Computed values

Crystal; Case; Functional; Remark; Ionization energy at the positive polar face [eV]; IP on the negative side of the polarization [eV]; EA of the positively polarized surface [eV]; E_ea (negatively polarised face) [eV]; Theoretical E_gap (counting any surface states) [eV]
a free-standing (001) film of 3 cation layers cut from polar orthorhombic (Pca21) Hf0.5Zr0.5O2; polar axis c, Hf and Zr in alternate planes, with 1 × (F⁻ added on the positive face and O replaced by F on the negative face) per 26 Å² cell; one-shot HSE06 on r2SCAN+rVV10 orbitals and geometries; "not checked against measurements; the k-mesh can miss a band edge"; 6.82; 8.16; 2.05; 3.38; 4.78